Relaxed structures from a DFT study of the reaction O-Y(MeCp)2* + H2O → O-Y(MeCp)(OH)* + MeCpH (co-reactant's ligand exchange; following O-H* + Y(MeCp)3 → O-Y(MeCp)2* + MeCpH; the grafted Y is bonded to one O and one OH of the surface) on α-cristobalite SiO2(101) with 4.9 single silanols per nm²

They can include metastable forms, forms that only their symmetry keeps from distorting, and reference structures, such as a clean host or a free molecule. Many lattices were held, and may come from another functional. Learned potentials proposed many of the starting structures, and made any amorphous part.

A slab (6 C, 23 H, 65 O, 32 Si and 1 Y atoms), relaxed in r2SCAN+rVV10 with the first 40 atoms held:
127
Lattice="12.8567 0 0 -2.0524 12.6918 0 0 0 27.5" pbc="T T F"
H 7.08 2.814 6
H 3.353 5.987 6
H -0.375 9.16 6
H 8.755 12.333 6
H 1.73 0.184 6.474
H 10.859 3.357 6.474
H 7.132 6.53 6.474
H 3.405 9.703 6.474
O 5.86 1.102 7.332
O 2.133 4.275 7.332
O 11.262 7.448 7.332
O 7.535 10.621 7.332
Si 6.589 2.542 7.355
Si 2.862 5.715 7.355
Si -0.866 8.888 7.355
Si 8.264 12.061 7.355
Si 2.254 0.294 7.843
O 9.266 0.518 7.774
Si 11.383 3.467 7.843
O 5.539 3.691 7.774
Si 7.656 6.64 7.843
O 1.812 6.864 7.774
Si 3.929 9.813 7.843
O 10.942 10.037 7.774
O 0 2.816 7.898
O 9.129 5.989 7.898
O 5.402 9.162 7.898
O 1.675 12.335 7.898
Si 5.232 0.017 8.345
O 2.383 1.84 8.29
Si 1.505 3.19 8.345
O 11.512 5.013 8.29
Si 10.634 6.363 8.345
O 7.785 8.186 8.29
Si 6.907 9.536 8.345
O 4.058 11.358 8.29
O 7.806 2.577 8.414
O 4.078 5.75 8.414
O 0.351 8.923 8.414
O 9.48 12.096 8.414
Si 9.11 1.721 8.85
O 10.408 2.68 8.867
Si 5.378 4.893 8.854
O 6.68 5.849 8.865
Si 1.651 8.064 8.854
O 2.954 9.021 8.865
Si 10.776 11.236 8.852
O -0.776 12.191 8.866
O 5.229 0.634 9.847
O 1.514 3.845 9.814
O 10.655 7.013 9.821
O 6.945 10.179 9.823
O 1.471 7.47 10.346
O 10.534 10.653 10.337
O 8.948 1.145 10.354
O 5.194 4.32 10.354
O 0.076 2.178 11.248
O 9.173 5.368 11.228
O 5.436 8.537 11.217
Si 6.252 9.932 11.248
Si 4.525 0.418 11.291
Si 0.847 3.606 11.258
Si 9.971 6.778 11.256
O 1.661 11.717 11.264
O -0.186 4.809 11.581
O 8.952 7.989 11.584
O 5.248 11.162 11.562
O 3.58 1.671 11.654
Si 9.423 1.388 11.884
Si 5.657 4.55 11.891
Si 1.92 7.72 11.885
Si 11.042 10.852 11.863
O -0.367 10.186 12.051
O 10.881 0.781 12.194
O 9.513 2.954 12.25
O 7.129 3.94 12.156
O 5.785 6.125 12.238
O 3.393 7.115 12.172
O 2.03 9.286 12.225
O -1.671 12.419 12.224
O 5.704 0.385 12.433
Si 12.45 1.125 12.392
O 2.011 3.66 12.369
Si 8.674 4.328 12.375
O 11.121 6.791 12.395
Si 4.942 7.493 12.366
O 7.382 9.953 12.406
Si 1.152 10.648 12.402
Si -0.405 5.93 12.734
Si 8.719 9.097 12.743
Si 5.035 12.298 12.678
O 8.335 0.608 12.811
Si 3.321 2.805 12.801
O 0.863 6.928 12.827
O 9.975 10.105 12.836
O 4.607 3.797 12.855
O 8.922 5.011 13.836
O 5.222 8.191 13.82
O 1.354 11.266 13.845
O -0.121 1.777 13.854
H 0.808 1.775 14.145
H 6.136 8.109 14.136
O 4.784 11.529 14.14
O 2.929 2.179 14.224
H 9.838 4.973 14.154
O -0.757 5.209 14.154
O 8.361 8.36 14.155
H 8.756 7.494 14.315
H 5.258 10.692 14.265
H -0.312 4.377 14.353
H 3.617 1.761 14.839
Y 2.744 11.68 15.364
O 4.642 1.047 15.778
H 3.559 8.541 15.77
C 3.284 9.341 16.446
H 4.878 1.668 16.469
H 1.067 9.18 16.551
C 1.978 9.677 16.859
H 5.262 10.245 16.976
C 4.181 10.251 17.068
C 2.07 10.795 17.728
C 3.435 11.146 17.873
H 1.241 11.29 18.221
H 4.912 12.645 18.343
C 3.984 12.23 18.746
H 5.321 0.356 18.864
H 4.209 11.851 19.749

A slab (6 C, 23 H, 65 O, 32 Si and 1 Y atoms), relaxed in r2SCAN+rVV10 with the first 40 atoms held:
127
Lattice="12.8567 0 0 -2.0524 12.6918 0 0 0 27.5" pbc="T T F"
H 7.08 2.814 6
H 3.353 5.987 6
H -0.375 9.16 6
H 8.755 12.333 6
H 1.73 0.184 6.474
H 10.859 3.357 6.474
H 7.132 6.53 6.474
H 3.405 9.703 6.474
O 5.86 1.102 7.332
O 2.133 4.275 7.332
O 11.262 7.448 7.332
O 7.535 10.621 7.332
Si 6.589 2.542 7.355
Si 2.862 5.715 7.355
Si -0.866 8.888 7.355
Si 8.264 12.061 7.355
Si 2.254 0.294 7.843
O 9.266 0.518 7.774
Si 11.383 3.467 7.843
O 5.539 3.691 7.774
Si 7.656 6.64 7.843
O 1.812 6.864 7.774
Si 3.929 9.813 7.843
O 10.942 10.037 7.774
O 0 2.816 7.898
O 9.129 5.989 7.898
O 5.402 9.162 7.898
O 1.675 12.335 7.898
Si 5.232 0.017 8.345
O 2.383 1.84 8.29
Si 1.505 3.19 8.345
O 11.512 5.013 8.29
Si 10.634 6.363 8.345
O 7.785 8.186 8.29
Si 6.907 9.536 8.345
O 4.058 11.358 8.29
O 7.806 2.577 8.414
O 4.078 5.75 8.414
O 0.351 8.923 8.414
O 9.48 12.096 8.414
Si 10.769 11.239 8.848
Si 9.107 1.72 8.851
O 10.409 2.678 8.864
Si 5.376 4.885 8.852
O 6.677 5.846 8.869
Si 1.655 8.074 8.865
O 2.961 9.018 8.866
O -0.771 12.179 8.871
O 5.304 0.632 9.832
O 1.555 3.829 9.821
O 10.681 6.995 9.829
O 6.888 10.166 9.834
O 8.934 1.149 10.347
O 5.166 4.251 10.323
O 10.446 10.683 10.329
O 1.495 7.595 10.415
O 0.142 2.068 11.177
Si 0.896 3.5 11.25
O 9.189 5.322 11.201
O 1.896 11.546 11.197
Si 4.666 0.317 11.276
Si 10.007 6.716 11.262
O 5.543 8.492 11.341
Si 6.291 9.936 11.316
O 3.566 1.468 11.579
O -0.161 4.672 11.594
O 9.005 7.925 11.62
O 5.274 11.114 11.726
O -0.332 10.224 11.796
Si 11.037 10.833 11.824
Si 9.418 1.368 11.877
Si 5.644 4.428 11.86
Si 1.907 7.695 11.978
O 10.89 0.748 12.116
O 7.14 3.867 12.083
O 9.56 2.938 12.246
O 5.705 5.996 12.216
Si 12.441 1.084 12.35
Si 8.674 4.281 12.341
O 3.414 7.213 12.27
Si 1.116 10.697 12.333
O -1.674 12.372 12.292
O 5.779 0.373 12.434
O 2.056 3.505 12.375
O 11.172 6.68 12.392
Si 5.006 7.426 12.439
O 7.517 9.968 12.373
O 1.831 9.21 12.619
Si 3.355 2.595 12.726
Si -0.384 5.783 12.746
O 8.368 0.628 12.831
O 4.63 3.593 12.808
O 0.903 6.765 12.843
Si 8.786 9.058 12.756
O 10.103 9.998 12.852
Si 5.084 12.269 12.874
O -0.163 1.825 13.786
O 8.86 4.99 13.801
O 1.148 11.399 13.763
O 5.367 7.944 13.941
H 3.208 0.886 14.136
H 0.752 1.779 14.107
O 2.999 1.836 14.123
H 6.312 8.053 14.144
H -0.466 4.105 14.215
H 9.735 4.887 14.198
O -0.705 5.042 14.159
O 8.393 8.342 14.168
H 8.784 7.479 14.354
H -1.171 8.234 14.42
O 5.018 11.717 14.363
H 4.48 10.946 14.692
H 4.369 9.012 15.134
Y 1.635 9.763 15.104
C -0.675 8.52 15.339
O 3.681 9.665 15.326
H -1.52 10.546 15.716
H 0.611 6.756 15.81
C -0.859 9.744 16.021
C 0.273 7.753 16.063
C 0.672 8.512 17.188
C -0.019 9.754 17.163
H -0.195 11.81 17.794
H 1.378 8.202 17.949
C 0.052 10.827 18.205
H 1.043 10.887 18.664
H -0.662 10.63 19.011
